When the reaction Ta(HF)(NH)F* → Ta(NH)F* + HF* on N-terminated ε-TaN(10-11) is calculated with rev-vdW-DF2 (remark: freeing the products takes more than this barrier; a reactant or product has no intact minimum), the Ta-F bond length in the transition state (breaking bond) is 3.42 angstrom, the abs(ν_imag) at the TS, rigid slab is 25 cm-1, the q_Bader(ads) at the TS is 0.21 e and the zero-point vibrational energy correction to the forward reaction barrier is 0.07 eV.